Simulation summary

Crystal & Space group & System & Method & Remark & Result \\
\hline
IrO$_{6}$Sr$_{3}$ & P2$_{1}$/c, No. 14 & - & HSE06 hybrid DFT & - & calculated band gap 1.96 eV \\
GeO$_{6}$TeZn & P312, No. 149 & - & DD-r²SCANH with spin-orbit coupling & - & calculated band gap 4.92 eV \\
CrGaV$_{2}$ & F-43m, No. 216 & - & r²SCAN, Reuss's bound at 300 K & - & Reuss bulk modulus at 300 K by r2SCAN 109.7 GPa \\
cinnabar HgTe & P3121 & - & r2SCAN meta-GGA & - & magnetic moment 0.00 μB per atom \\
WTe$_{2}$ (tungsten ditelluride) & P6$_{3}$/mmc, No. 194 & temperature: 300, grain: 50 & Boltzmann equation in PET-OMAD, on a structure that the potential relaxed and DFT didn't & - & mean lattice thermal conductivity in grains of 50 nm at 300 K by the Boltzmann equation in a learned potential 6.53 W/(m K) \\
Rb4TlZr7Ti4Nb7O42 & P1 & - & HSE06 hybrid DFT & - & calculated band gap 4.89 eV \\
Ag2Ti2VO6(PO4) & P21 & (11-1) surface & r²SCAN+rVV10 & perhaps lowered by a distortion & surface energy 0.89 J/m² \\
ZrMo2O8 & C2/m & - & r²SCAN+rVV10 & - & calculated band gap 3.31 eV \\